Computed values

Q: What does ωB97M-V/SMD//B3LYP-D4 give for the first intermediate in the aqueous cleavage of the Si-C bond of SiF3-CH3 (a cluster model of a low-k organosilicate) by OH⁻ (4 further explicit waters, etchant at 1 mol/L, associative path; at this point: adduct)?
A: The Si-C Wiberg bond order (bond to the leaving group) is 0.78, the intrinsic atomic orbital charge on the central Si is 1.90 e, the intrinsic atomic orbital charge on the leaving C is -0.94 e and the Si-O Wiberg bond order (new bond) is 0.69.

Task: estimate the ωB97M-V/SMD//B3LYP-D4 result for the first transition state in the aqueous cleavage of the Si-C bond of Si(CH2SiH3)(OH)2-CH2SiH3 (a cluster model of SiC or SiCO) by water (helped by H2PO4⁻) (3 further explicit waters, etchant at 1 mol/L, dissociative path; at this point: Si-C breaks and 2 H transfers).
Answer: Si-C Wiberg bond order (bond to the leaving group) 0.50, intrinsic atomic orbital charge on the central Si 1.77 e and intrinsic atomic orbital charge on the leaving C -1.10 e